Computed values

Crystal	Symmetry	Case	Theory	Remark	Result
RbO3 (rubidium ozonide)	P21/c, monoclinic	(001) surface plane, 11.2 Å film	HSE	-	IP 4.7 eV
Al7P2As5	Imm2	neutral As vacancy (site 3 of 3), 28-atom cell, from the pure elements	r²SCAN	-	formation energy E_f 4.5 eV
In2Zn3Se6	P3m1, trigonal	neutral Se vacancy (next to 4 Zn), 33-atom cell	r2SCAN+D3(BJ)	-	average outward displacement of the defect's nearest neighbors 0.752 Å; maximum host-atom displacement 0.865 Å
ZnCaF5	C2/c, monoclinic	Cd incorporated on the Zn sublattice, 1 in 4	HSEsol	-	average DOS within approximately ±0.4 eV of the Fermi level 0.340 states/eV per atom
Ga2GeTe(110) surface	I-42d, tetragonal	16.8 Å film	HSE	-	computed bandgap energy 1.1 eV
Ga2Al2NPAs2	C2, monoclinic	-	rSCAN	doubtful: it includes the strain energy of another functional's geometry	E_form -0.6 eV atom⁻¹
HfZrTiPd2Ni2As4	Pm	neutral As vacancy (7-fold site), 44-atom cell	r²SCAN	-	computed occupied-unoccupied gap 0.000 eV
PbRaTeO6(11-20) surface	P312, trigonal	8.3 Å film	r²SCAN	-	electron affinity χ 5.2 eV